With r²SCAN, we obtain for O$_{N}$ (next to 4 In, 1 Sc and 1 Y) in In$_{2}$ScYN$_{4}$ [Cmmm] (1/16 substitution) a lattice constant a of 6.647 Å, a lattice constant b of 9.376 Å, a lattice constant c of 3.323 Å, a mean distance from the doped site to its 6 nearest neighbours of 2.401 Å and a change in volume per atom of 0.733 %.

With r²SCAN, we obtain for Ag$_{Si}$ in ThSi2-type YSi$_{2}$ [I4$_{1}$/amd] (5% Ag-doped) a lattice constant a of 4.020 Å, a lattice constant c of 14.32 Å, a mean distance from the doped site to its 3 nearest neighbours of 2.400 Å and a change in volume per atom of 0.449 %.

Calculations on In2Ga3P2As3 [Cm] with r²SCAN yield a lattice constant a of 7.051 Å, a lattice constant b of 4.072 Å and a lattice constant c of 16.84 Å.

Calculations on Co$_{Pt}$ in In$_{2}$PtMg$_{6}$ [P31m] (1/6 substitution) with r²SCAN yield a lattice constant a of 8.040 Å, a lattice constant c of 3.369 Å, a mean distance from the doped site to its 11 nearest neighbours of 2.809 Å and a change in volume per atom of -0.719 %.